Simulation summary

- rock-salt NpTe: PBEsol+SOC DOS near E<sub>F</sub> (about ±0.2 eV) 3.524 states/eV per atom, largest on-site spin moment 3.557 μB, highest atom-resolved orbital moment m<sub>L</sub> in absolute value 3.465 μB
- trigonal magnesium cadmium zinc oxide Mg<sub>2</sub>CdZnO<sub>4</sub> (P3m1), biaxial ε<sub>∥</sub> = -1.2%, (0001) plane: GGA-PBEsol (remark: doubtful) static dielectric constant ε<sub>0</sub> 8.4
- trigonal HgZn<sub>5</sub>S<sub>4</sub>Se<sub>2</sub> (P3m1): Stillinger-Weber (force field) lowest optical phonon frequency at Γ (imaginary shown as negative) 37.09 cm⁻¹
- hexagonal aluminum gold boride AlAuB<sub>4</sub> (P6/mmm), pressure: 6 GPa: MN12-L DOS near E<sub>F</sub> (about ±0.2 eV) 0.126 states/eV per atom
- tetragonal scandium titanium iron carbide ScTiFe<sub>2</sub>C (P4/mmm): LDA DOS near E<sub>F</sub> (about ±0.2 eV) 1.298 states/eV per atom
- Cd3Zn5S6Te2 (P3m1), -0.8% biaxial strain in the (0001) plane: HSE06 relative change in the (0001) interplanar spacing 0.543 %
- monoclinic intermetallic Ag<sub>2</sub>CuAu<sub>9</sub> (C2/m): WC (remark: doubtful) DOS near E<sub>F</sub> (about ±0.4 eV) 0.267 states/eV per atom
- tetragonal yttrium manganese palladium arsenide Y<sub>2</sub>MnPd<sub>4</sub>As<sub>3</sub> (P-4m2): SevenNet-l3i5 (machine-learned potential) V/N 18.8 Å^3/atom
- cubic manganese gold cobalt germanide MnAuCoGe (F-43m), in the MnRhCoGe lattice: MACE-MPA-0 (machine-learned potential) c<sub>11</sub> 192.0 GPa, c<sub>12</sub> 252.7 GPa, c<sub>44</sub> 70.44 GPa
- triclinic C<sub>9</sub>H<sub>3</sub>BCl<sub>4</sub>F<sub>2</sub>N<sub>2</sub> (P-1), pressure: 1.5 GPa: r2SCAN+D3(BJ) (remark: doubtful) m<sub>h</sub>* (harmonic average over directions) 2.283 m0
- rhombohedral ZnSrSSe (R3m): B1WC calculated bandgap energy 2.71 eV
- tetragonal intermetallic RuCo<sub>4</sub>Al<sub>5</sub> (P4/mmm): PET-OMat-S (machine-learned potential) V/N 12.0 Å^3/atom